the gas-phase dissociation Si(tBu)F3 → Si(tBu)F2 + F / B2GP-PLYP-D3(BJ)//ωB97X-D3(BJ) (remark: not checked against measurements) / energy required to break the bond at T = 0 K 6.94 eV
gas-phase reaction TaMeF4 → TaF4 + Me / a collision-limit estimate on r2SCAN-D4//PBE0-D3(BJ) (remark: not checked against measurements) / upper-bound log10 k(p→∞) at 200 °C, with k in s⁻¹ -12.6 / upper-bound log10 k(p→∞) at 300 °C, with k in s⁻¹ -7.2 / upper-bound log10 k(p→∞) at 400 °C, with k in s⁻¹ -3.4
interstitially incorporated O2 molecule in amorphous gallium-zinc oxide (Ga:Zn molar ratio of 1:2), next to a cavity, relaxed structure at charge 0: triplet-state O2, first O not metal-bound, second O bound to Zn at 2.48 Å, EF = EC, O2 gas reference / DD-PBE0 (remark: a learned potential made the glass; not checked against measurements, and a related check on crystals missed; without dispersion; one site in one model) / charged-state formation energy (q = -1) -0.93 eV
amorphous porous organosilicate (SiCOH) with a 2:3 molar ratio of methyl groups to silicon (Si27C18O45H54 structural model), one Cl2 molecule, at the bottleneck of one simulation cell, centered 2.44 Å from the nearest atom of the unperturbed glass, shortest guest–host contact Cl···H 2.81 Å / rev-vdW-DF2 on r2SCAN+rVV10 geometries (remark: not checked against measurements; the glass is a bond-switching model; for the intact gas, which may also react with the glass) / permeation activation energy EP (maximum along the most favorable pathway through the glass, measured from the free gas) -0.20 eV / diffusion energy barrier ΔE_diff (top of the easiest pathway through the glass, with the lowest-energy site as zero) 0.28 eV
WSi2 [No. 139], indium hopping between interstitial positions / DFT-r2SCAN / Bader charge on In at the saddle point -0.62 e / magnetic moment of In at the transition state 0.0 μB / V_rel (saddle point) 32.1 Å3 / shortest In-Si interatomic distance at the saddle point 2.33 Å / shortest In-W interatomic distance at the saddle point 2.62 Å
In-Ga-Zn oxide (amorphous, 5:1:6 metal atomic ratio), Zn atom (bonded to 4 O; 3.82 Å from the defect) at an O vacancy (charge 0; the missing O was bonded to 2 In and 2 Zn; nearest metals Zn at 2.1 Å, In at 2.3 Å, Zn at 2.3 Å, In at 2.5 Å and Zn at 2.9 Å) / LAK on r2SCAN geometries (remark: such values missed their lab check; a learned potential made the glass; it may ionize in a larger cell) / ⁶⁷Zn quadrupole coupling constant (C_Q) 20.6 MHz
an O vacancy near the interface of amorphous HfO2 on amorphous InGaZnO4, 5.6 Å into the amorphous HfO2 from interface 2, total charge +2, reaction: H in the O vacancy + H on a nearby anion → the vacancy + H2 / DFT-r2SCAN (remark: one path at one site in one model; the H2 is bound to the site; an end point may not be fully relaxed; may include a change elsewhere in the stack; the reactants have a lower arrangement; not checked against measurements) / barrier for the forward reaction 0.12 eV
gas-phase dissociation Te(NMe2)(OH) → Te(OH) + NMe2 / CCSD(T)//ωB97X-D3(BJ) (remark: not checked against measurements) / energy required to break the bond at T = 0 K 2.05 eV
antipolar orthorhombic (Pbca) HfO2 with Al on 6.25% of the cation sites and compensating vacancies on 1.56% of the O sites, clamped to the polar phase's (001) plane at -2% biaxial strain, in its own lowest orientation, one quasi-random Hf30Al2O63 cell / DFT (LDA) (remark: not checked against measurements) / energy relative to the polar orthorhombic Pca2_1 film -27.2 meV per formula unit
reaction Rh(CH2CHCHCH2)(Cp)* → Rh(CH2CHCHCH)(Cp)* + H* on Rh(111) / RPBE//rev-vdW-DF2 (remark: this method puts whole depositions too far uphill) / ΔE_rxn (species adsorbed separately) -0.70 eV
an antiparallel bilayer of HfS2 in AbC AcB stacking, under a vertical pressure of 1 GPa, sites lettered from the bottom, anions in capitals / DFT (LDA) (remark: not checked against measurements) / vertical distance between the nearest atomic planes of adjacent layers 2.775 Å / electrostatic potential jump from the vacuum below to the vacuum above 73.0 mV / rigid-layer shear mode frequency 16.0 1/cm / rigid-layer breathing mode frequency 40.1 1/cm / average electrostatic potential at the top-layer atoms relative to the bottom-layer atoms 56.6 mV
gaseous Si(CH3)2(N(CH3)2)(NHSi(NH2)3) / ωB97X-D3(BJ) / electric dipole magnitude 0.62 D
an extra Ga atom in organosilicate glass (SiCOH) with one methyl group to three Si, charge 0, mean over cells' lowest sites / DFT-r2SCAN (remark: the glass is a bond-switching model) / Bader effective charge of Ga, positive for electron loss 0.11 e / total spin moment M_tot 1 μB
MgO [Fm-3m], Cu on Mg's site / DFT-HSE06 (remark: less sure for a partly filled d or f shell; the host's gap may be too narrow; this method missed its lab check) / (+/0) charge transition level above the VBM 1.36 eV / (+/0) charge transition level below the CBM 5.18 eV / (0/−) charge transition level above the VBM 3.83 eV / (0/−) charge transition level below the CBM 2.71 eV
one Cl-for-Si substitution 6.1 Å deep in CoSi2(111) with Si termination / r2SCAN+rVV10 on rescaled rev-vdW-DF2 geometries (remark: the same calculation in rev-vdW-DF2 missed its lab check on pure metals; the thin clean slab is slightly more stable with its upper planes slid) / Cl_Si defect formation energy with chemical potentials fixed by gas-phase HCl minus ½ H2 for Cl and the elemental solid for Si 3.58 eV
the aqueous cleavage of the B-N bond of B(NH2)(OH)-NHB(NH2)2 (a cluster model of boron nitride) by HF with H3O⁺, 3 further explicit waters, etchant at 1 mol/L, its parts already together, associative path / ωB97M-V/SMD//B3LYP-D4 (remark: this method missed its lab check; the change with temperature is unreliable; probably overstates the barrier, as another protonated group would leave first; rough, as its top isn't a saddle) / maximum Gibbs energy rise from the reactants or any minimum to a later transition state at 80 °C 70.3 kJ mol⁻¹ / common logarithm of the transition-state theory (TST) rate per bond per second with 1 molar pre-associated etchant at 80 °C 2.5
corundum (Al2O3), phosphorus dopant on an aluminum site, C3 geometry, q = +2 / DFT-r2SCAN / average distance between the defect P atom and 3 neighboring O atoms 1.687 Å / total magnetic moment (spin contribution) 0 μB
the aqueous equilibrium [Ru(H2O)6]³⁺ + C6H5O3⁻ ⇌ [Ru(C6H5O3)(H2O)4]²⁺ + 2 H2O, ligand, in any protonation state: maltolate / PBE0-D3(BJ)/SMD//B3LYP-D4 with 12 explicit outer waters (remark: the same calculation in ωB97M-V/SMD missed its lab check; the method's mean absolute error on like measurements is 2.2 log units) / log K for binding at 25 °C 14.4
the gas-phase dissociative ionization e⁻ + SiMe2(OSiMe3) → SiMe(OSiMe3)⁺ + CH3 + 2 e⁻ / PBE0-D3(BJ)//ωB97X-D3(BJ) (remark: not checked against measurements) / 0 K thermochemical threshold energy 9.81 eV
a-SiO2 (4.1 OH/nm²), reaction [C2H2O2]H* + RuO4 → [C2H2O2]ORuO2(OH)* at a full inhibitor layer of acetic acid (bound by AcOH + OH* → C2H3O2* + H2O; 3.4 per nm²), less one molecule per cell,, 1.45 nm² of surface per supercell / r2SCAN+rVV10 (remark: not checked against measurements; one patch of a glass that a learned potential made; the slab has a lower form) / transition-state level, with the zero of energy at the separated reactants 0.74 eV / surface reaction barrier starting from the adsorbed state 1.29 eV / reaction energy from the separated reactants to the adsorbed products -1.28 eV
In-Ga-Zn oxide (amorphous, 2:1:1 metal atomic ratio), O atom (bonded to 1 In, 1 Ga and 1 Zn; 3.93 Å from the defect) at interstitial H (charge +1; as a hydroxyl; nearest metals Zn at 2.5 Å, Ga at 2.5 Å, In at 2.6 Å, Ga at 2.7 Å and In at 2.8 Å) / DFT-r2SCAN (remark: such values missed their lab check; a learned potential made the glass) / oxygen-17 quadrupolar coupling C_Q 3.61 MHz / electric field gradient asymmetry parameter 0.32
aqueous cleavage of the Si-Sb bond of SiH2(OH)-SbH2 (a cluster model of antimony-doped silicon) by HF2⁻, 3 added explicit waters, c(etchant) = 1 mol/L, along the associative path / r2SCAN-D4/SMD//B3LYP-D4 (remark: this method missed its lab check; the change with temperature is unreliable; the vibrations don't confirm a saddle) / lg(k/s⁻¹) per bond from Eyring theory at 80 °C and c(etchant) = 1 mol/L 4.6
Si-N cleavage reaction in silicon nitride wet etching by aqueous OH⁻ (model cluster Si(NH2)2(OH)-NHSiH3), 3 added explicit waters, c(etchant) = 1 mol/L, along the associative path / LC-ωPBE-D3(BJ)/SMD//B3LYP-D4 (remark: this method missed its lab check; in ωB97M-V/SMD it lies below a neighboring minimum, so is no barrier from that side) / G_rel of the 3rd TS (Si-N bond-breaking step, T = 25 °C, zero at isolated reactants) 59.2 kJ mol⁻¹
MeOH adsorbed on hydroxylated β-Ga2O3(010), with 5.8 terminal OH and 5.8 bridging OH per nm², molecularly adsorbed at 0.73 per nm² / ωB97M-V//r2SCAN+rVV10 (remark: not checked against measurements) / Ead (negative values indicate attraction to the surface) -1.06 eV
one Cl-for-Si substitution 2.7 Å deep in IrSi(011) with Si termination, lattice constants ordered b < a < c / RPBE on rescaled rev-vdW-DF2 geometries (remark: the same calculation in rev-vdW-DF2 missed its lab check on pure metals; a whole plane shifted sideways, so it may depend on the slab's size) / Cl_Si defect formation energy with chemical potentials fixed by gas-phase HCl minus ½ H2 for Cl and the elemental solid for Si 5.22 eV
In-Ga-Zn oxide (amorphous, 1:3:6 metal atomic ratio), Zn atom (neighbours O at 1.90, 1.93, 1.99 and 2.17 Å; nearest metal Zn at 3.04 Å; 4.34 Å from the defect) at an O vacancy (charge +1; the missing O was bonded to 2 Ga and 1 Zn; nearest metals Ga at 1.8 Å, Zn at 2.2 Å, Ga at 2.3 Å, Zn at 3.1 Å and Ga at 3.1 Å) / LAK on r2SCAN geometries (remark: a learned potential made the glass; it may ionize in a larger cell; this form is never the stable one in HSE06) / s-projected atomic spin population (PAW sphere) 0.003 electrons / p contribution to the atom's net spin in its projector augmented-wave (PAW) sphere 0.002 electrons / on-site d spin population (PAW sphere) 0.002 electrons
gaseous NH3, name: ammonia / ωB97M-V//ωB97X-D3(BJ) / N 2p character of the orbital vacated on vertical ionization 91 % / N 2s character of the orbital vacated on vertical ionization 8 % / root-mean-square (RMS) radius of the orbital from which the electron is removed in vertical ionization 1.0 Å
MoF3 on a tetragonal MoSi2(110) surface terminated by both Mo and Si atoms / optB88-vdW//rev-vdW-DF2 (remark: the same calculation in rev-vdW-DF2 missed its lab check) / adsorption energy, with more negative values meaning stronger binding -4.00 eV / reaction energy of formation from solid molybdenum, gaseous HF and gaseous H2 -2.83 eV
conversion of surface-bound cyclo[C(CH3)(SiCl2)CHCHCHCH] to surface-bound cyclo[C(CH3)(SiCl)CHCHCHCH] and one chlorine adatom on the scandium/silicon-terminated (010) face of ScSi (cell edges c < a < b) / harmonic transition-state theory on optB88-vdW//rev-vdW-DF2 (remark: the same calculation in rev-vdW-DF2 missed its lab check on barriers; the program warned about an electronic state; a lower minimum than the products' lies just after the saddle) / lg(k_rev/s⁻¹) at 300 °C, site-normalised, unit coverages 12.4
In-Ga-Zn oxide (amorphous, 1:2:1 metal atomic ratio), In atom (neighbours O at 2.09, 2.11, 2.18, 2.21 and 2.23 Å; nearest metal Ga at 2.88 Å; 2.44 Å from the defect) at an O vacancy (charge +1; the missing O was bonded to 3 In and 1 Ga; nearest metals In at 2.4 Å, In at 2.4 Å, In at 2.6 Å, Ga at 2.9 Å and Zn at 3.1 Å) / DFT-r2SCAN (remark: not checked against measurements; a learned potential made the glass; it may ionize in a larger cell; this method's Ga and In couplings were 30 to 70% too small in two measured radicals; the isotropic part lacks core polarization; this form is never the stable one in HSE06) / isotropic hyperfine parameter a for In-115 597 MHz / smallest-magnitude eigenvalue of the In-115 hyperfine matrix 589 MHz / middle eigenvalue of the In-115 hyperfine matrix (ordered by magnitude) 589 MHz / largest-magnitude principal value of the ¹¹⁵In hyperfine tensor 611 MHz
substrate-free HfO2 film 6 cation layers thick, cut parallel to the (001) plane of the monoclinic P21/c crystal, 1 O per face in a 26 Å² surface unit cell, each replaced with 2 Cl / HSE06 on r2SCAN+rVV10 geometries (remark: this method missed its lab check; the k-mesh can miss a band edge) / ionisation potential from the bulk valence band maximum averaged over the two faces 9.12 eV
an isolated pair of neutral F and Te atoms, lowest electronic state found, classical scattering by the repulsive part of the potential, Te striking F at rest, by laboratory energy / scalar-relativistic r2SCAN (remark: not checked against measurements) / −(1/N)(dE/dx)_n at E = 772 eV 565 eV Å² / −(1/N)(dE/dx)_n at E = 2315 eV 1040 eV Å² / −(1/N)(dE/dx)_n at E = 7716 eV 1680 eV Å² / −(1/N)(dE/dx)_n at E = 23149 eV 2350 eV Å²